Simulation summary

1. cubic MgCd₇Te₈ (F4̄3m), (110) face: the study of adsorption in HSE06 (starting from r²SCAN+rVV10's structures) CO adsorption energy (HSE06) -0.37 eV
2. Fe7Ni3 (C2/m), (11-2) surface: DFT (r2SCAN) γ_surf 2.30 J m-2
3. trigonal CaSb₄Te₇ (P3̄m1): hybrid DFT (HSE06) theoretical band gap Eg 0.76 eV
4. rhombohedral AgAsO₃ (R3̄): DFT (r2SCAN) shear modulus μ 32 GPa, Young's modulus of elasticity 88 GPa
5. Pr3CdN (Pm-3m), (100) surface: DFT (r2SCAN) γ_surf 0.86 J m-2
6. tetragonal Ni₅Be₃ (P4/mmm): DFT (r2SCAN) (remark: the magnetic order is undecided) max. atomic moment 0.22 Bohr magnetons, saturation magnetisation μ_0M_s 0.00 T, absolute DOS spin polarization at EF 0.00 %, energy gain of the FM state over the most stable alternative spin configuration -2 meV per magnetic atom
7. BaCuTe2 (P4/nmm): r²SCANh volume per atom 31.1 Å3/atom
8. tetragonal Sc₃ZrO (P4/mmm): r²SCAN+rVV10 max. atomic moment 1.00 Bohr magnetons, saturation magnetisation μ_0M_s 0.00 T, absolute DOS spin polarization at EF 0.00 %, energy gain of the FM state over the most stable alternative spin configuration -34 meV per magnetic atom
9. denningite-type CuMnTe₄O₁₀: r²SCAN+U heat of formation -1.27 eV atom⁻¹
10. orthorhombic Ca₂CdP₂ (Cmc2₁), (130) face: DFT (r2SCAN) γ_surf 0.77 J m-2
11. hexagonal Sn₅W₈O₂₂ (P6₃/m): DFT (r2SCAN) B0 73 GPa
12. Ti2RhAl (I4/mmm), (112) surface: DFT (r2SCAN) γ_surf 1.82 J m-2
13. rhombohedral CaGa₂As₂ (R3̄m): G0W0@r²SCAN (with r²SCAN's spin-orbit coupling added) theoretical lowest direct G₀W₀ quasiparticle gap including SOC 0.56 eV, theoretical Eg,dir − Eg (G0W0+SOC) 0.02 eV
14. orthorhombic RbCuHfTe₃ (Cmcm): r²SCAN+rVV10 heat of formation -0.90 eV atom⁻¹
15. hexagonal CrMo₇S₁₆ (P6̄m2): r²SCAN+rVV10 theoretical band gap Eg 0.56 eV
16. La3PdSb2 (Pnma): DFT (r2SCAN) B0 63 GPa
17. tetragonal Be₂SnSiP₄ (I4̄): DFT (r2SCAN) volume per atom 18.2 Å3/atom
18. Mg2CdZnS4 (Pmn21), (110) surface: DFT (r2SCAN) γ_surf 0.54 J m-2
19. tetragonal Ag₄Zn₃ (I4/mmm): r²SCAN+rVV10 shear modulus μ 32 GPa, Young's modulus of elasticity 87 GPa
20. rhombohedral ZnInAsSe (R3m): DFT (r2SCAN) theoretical density 5.37 g/cm3, energy above the convex hull of competing phases 48 meV per atom, crystal binding energy relative to isolated atoms 2.89 eV atom⁻¹
21. monoclinic RbAlS₃ (Cc): hybrid DFT (HSE06) net magnetic moment μ 0.00 μB/atom
22. monoclinic Cu₇FeV₈O₃₂ (C2/m): HSE06+D3 (remark: the magnetic order is undecided) max. atomic moment 3.11 Bohr magnetons, saturation magnetisation μ_0M_s 0.12 T
23. Pd5Se4 (P21/c), (001) surface: RPBE E_vac − EF 5.06 eV
24. β-Y₂Si₂O₇, (110) face: DFT (r2SCAN) γ_surf 1.12 J m-2